r2SCAN+rVV10 predicts that a neutral Al antisite on the Ni site (site 1 of 3) in Ru₂CoNi₃Al₆ (P3m1, #156) (periodic cell with 36 atoms) has a N(E) within ~0.4 eV of EF of 0.373 states/eV per atom.
SCAN+rVV10 predicts that Mg₂RhAu₄ (I4/mmm, #139) has a N(E) within ~0.4 eV of EF of 0.400 states/eV per atom.
BLYP gives a neutral Y-on-Au antisite in Y2AuZn5 (P21/m) (32-atom cell) a N(E) within ~0.4 eV of EF of 0.572 states/eV per atom.
r2SCAN+rVV10 gives a neutral vacancy on the Si sublattice in Sc₂CoSi₂ (P4/mbm, #127) (periodic cell with 30 atoms) a N(E) within ~0.4 eV of EF of 0.742 states/eV per atom.
GGA-PBEsol predicts that La₄Pt₃Zn (Pmm2, #25) has a N(E) within ~0.4 eV of EF of 0.804 states/eV per atom.
r2SCAN+D3(BJ)-ATM gives La2Pt3As (Fmmm) a N(E) within ~0.4 eV of EF of 0.433 states/eV per atom.
r2SCAN+rVV10 gives a neutral vacancy on the Ca sublattice in CaRu₂P₂ (I4/mmm, #139) (periodic cell with 25 atoms) a N(E) within ~0.4 eV of EF of 0.354 states/eV per atom.
HISS gives Bi substituting for As in La4Ge2As (I-42d) (1 in 4) a N(E) within ~0.4 eV of EF of 0.626 states/eV per atom.
GGA-PBEsol predicts that Zr₃Ga₅ (Cmcm, #63) has a N(E) within ~0.4 eV of EF of 0.379 states/eV per atom.
HSEsol predicts that a neutral vacancy on the Nb sublattice in TiNbAl₂ (P4/mmm, #123) (periodic cell with 32 atoms) has a N(E) within ~0.4 eV of EF of 0.470 states/eV per atom.
LDA (VWN) gives a Mn dopant on a Fe site in Ti₂FeAl₃ (P6₃/mmc, #194) (doped with 25% manganese) a N(E) within ~0.4 eV of EF of 1.024 states/eV per atom and a largest on-site spin moment of 0.002 μ_B.
HSE gives CoPtAl₂ (P2₁, #4) a N(E) within ~0.4 eV of EF of 0.185 states/eV per atom, a spin polarization around the Fermi energy of -29.96 %, a largest on-site spin moment of 1.530 μ_B and a PtAl–CoAl mixing energy (P213 endmembers as reference) of -150.1 meV per atom.
r2SCAN+SOC gives Hf₂ZrTaSi₂ (Fmm2, #42) a N(E) within ~0.4 eV of EF of 0.413 states/eV per atom.
HSE gives Ta₆Nb₅ (C2/m, #12) a N(E) within ~0.4 eV of EF of 1.109 states/eV per atom.
GGA-PBEsol predicts that a Cd dopant on an Al site in ZrIrNiAl (F-43m, #216) (1 of 8 replaced) has a N(E) within ~0.4 eV of EF of 0.647 states/eV per atom.
r²SCAN gives Fe₂PtNi₉ (Cmmm, #65) a N(E) within ~0.4 eV of EF of 0.855 states/eV per atom, a spin polarization around the Fermi energy of -64.30 % and a largest on-site spin moment of 3.142 μ_B.